First-principles data

- InAl5P3Sb3 (P3m1): LAK calculated electronic band gap 0.28 eV
- K2SnSrTe4 (I-42m), -1.5% [100] uniaxial strain: HISS+SOC calculated Eg (direct) 1.862 eV
- Co3ScTi2 (P4/mmm): PBEsol+DMFT long-time d-shell moment in the paramagnet (maximum over sites) 0.318 μB, max. instantaneous d moment 1.617 μB, ratio of the quasiparticle effective mass to the band mass 1.442
- Ge3C (P-4m2): r²SCAN atomic volume 17.0 A^3/atom